Computed values

At the DFT-r2SCAN level, orthorhombic V5Zn (space group #65) shows a mean Bader basin volume V_Bader of V of 13.2 Å³ and a mean Bader basin volume V_Bader of Zn of 16.0 Å³.
According to DFT-HSE06, orthorhombic Ba6Mg7H26 (space group #71) has a computed smallest direct band-gap energy E_g,dir of 4.32 eV and a computed band gap including spin-orbit coupling of 3.99 eV.
According to DFT-r2SCAN, trigonal EuPdTeO6 (space group #149) has a Drude plasma energy ħΩ_p of 0.61 eV, a Fermi velocity v_F (rms) of 0.73 ×10⁵ m/s, a bulk resistivity × electron mean free path of 104 ×10⁻¹⁶ Ω m², a smallest principal plasma frequency of 0.56 eV, a maximum plasma frequency of 0.70 eV and a product of resistivity and electron mean free path along the most favourable axis of 77.1 ×10⁻¹⁶ Ω m².
According to r2SCAN shifted to the HSE06 gap, orthorhombic Sr2MnN3 (space group #64) has a n (E ∥ a, λ = 589 nm) of 3.58, a n (E ∥ b, λ = 589 nm) of 2.75 and a refractive index n_c at 589 nm of 3.14.
According to r2SCAN+U, Rb3UI2Cl6 (space group C2/m) has an energy separation between the spin-up and spin-down valence band maxima of 0.00 eV and a conduction band edge splitting ΔE_c between spin channels of 0.50 eV.
At the r2SCAN shifted to the HSE06 gap level, stannite Cu2CdGeSe4 (space group #121) shows a n_∞ of 3.12, an optical permittivity ε_opt of 9.75, an index of refraction n for 589 nm light of 3.60, a long-wavelength Δn of 0.176, a refractive-index anisotropy at 589 nm of 0.200 and an optical absorption edge at 1 μm⁻¹ (direct transitions only) of 0.86 eV.
At the DFT-r2SCAN level, tetragonal Zr2AgAl2 (space group #127) shows a formation energy from the elements of -0.40 eV/atom.
According to DFT-r2SCAN, monoclinic Ag3O2(CO3)2 (space group #14) has a K/μ of 2.58, a P-wave velocity V_P of 3.81 km/s, a shear sound velocity of 1.93 km/s, a Debye velocity of 2.16 km/s, a θ_D of 272 K and an amorphous limit of the lattice thermal conductivity of 0.76 W/(m·K).
According to DFT-r2SCAN, monoclinic AuInGa3 (space group #11) has an Au 5d PDOS per atom integrated over occupied states of 9.5, a band center ε_5d − E_F of occupied Au states of -5.52 eV, an In 5s PDOS per atom integrated over occupied states of 1.2, a band center ε_5s − E_F of occupied In states of -4.58 eV, an In 5p PDOS per atom integrated over occupied states of 1.6 and a band center ε_5p − E_F of occupied In states of -4.03 eV.
According to r2SCAN+rVV10, triclinic C7H13NO2 (space group #2) has a splitting of the top two valence bands of 0.01 eV.
At the DFT-r2SCAN level, orthorhombic Lu5Re2C7 (space group #65) shows a Bader partial charge averaged over Lu sites of 1.72 e, a Bader partial charge averaged over Re sites of 0.51 e and a Bader partial charge averaged over C sites of -1.37 e.
According to DFT-r2SCAN, BaNp2F8 (space group C2/m) has a volume of 15.7 Å³ per atom.
At the r2SCAN+rVV10 level, orthorhombic C7H6Cl3NO (space group #19) shows an oxygen electric field gradient (V_zz) of -16.6 ×10²¹ V/m², an asymmetry parameter η of the O EFG tensor of 0.10, an O NQCC (absolute value) of 10.3 MHz, a highest O NQR frequency of 3.08 MHz, a nitrogen electric field gradient (V_zz) of -5.05 ×10²¹ V/m² and an asymmetry parameter η of the N EFG tensor of 0.25.
At the DFT-r2SCAN level, monoclinic HfPd5Pt6 (space group #10) shows a nearest-neighbour bond length d(Hf–Pd) of 2.76 Å, a smallest palladium–palladium separation d_min of 2.76 Å and a smallest platinum–platinum separation d_min of 2.77 Å.
According to DFT-r2SCAN, Ti2FeNiSb2 (space group R3m) has an electron eff. mass (ab plane) of 2.3 mₑ and a conduction-band effective mass along c of 2.3 mₑ.
At the DFT-r2SCAN level, Ni3VSe3S (space group R3m) shows an elastic stiffness constant C11 of 79.4 GPa, an elastic stiffness constant C12 of 33.0 GPa, an elastic stiffness constant C13 of 31.1 GPa, an elastic stiffness constant C33 of 66.4 GPa, an elastic stiffness constant C44 of 27.5 GPa and an elastic stiffness constant C14 of 7.8 GPa.